Q: What does DFT-PBEsol give for a thin film exposing the (111) face of Be2B (about 11 Å thick, with scandium in place of the outermost beryllium)?
A: The mean density of states in a window of roughly ±0.2 eV centred on E_F is 0.385 states/eV per atom.

Q: What does WC give for Ti5Ni2PdSi8 in Pm (remark: doubtful: it includes the strain energy of another functional's geometry)?
A: The ΔE_mix vs. Pm Ti5Pd3Si8 and Pm Ti5Ni3Si8 is 24.6 meV atom⁻¹.

Task: estimate the GFN1-xTB (tight binding) result for ordered Si0.5Sn0.25Ge0.25 in P31m.
Answer: B_0 77 GPa

Task: estimate the HSE06@PBE result for the ordered Si0.5Ge0.5(10-10) surface in P63mc (slab thickness 6.8 Å, H-passivated).
Answer: calculated min. direct gap 1.696 eV

Q: What does DFT-PBE give for Sn3SiGe2C2 in Cmm2?
A: The average distance from C to its 4 nearest neighbors is 2.189 Å.

Task: estimate the DFT (LDA) result for NbAs2 in C2/m (remark: doubtful: it includes the strain energy of another functional's geometry).
Answer: formation energy from the elements -0.58 eV atom⁻¹

Experiment gives Al2O3 (R-3c) a = 4.75, c = 12.96 Å (corundum).
Q: What does DFT-PBE give for alpha-Al2O3 in R-3c?
A: The length of lattice vector a is 4.811 Å and the c is 13.12 Å.

Task: estimate the PW91 result for the (010) surface of RhIrO4 in Cmmm (9.7 Å film) (remark: doubtful: it includes the strain energy of another functional's geometry).
Answer: surface energy per unit area 1.22 J/m²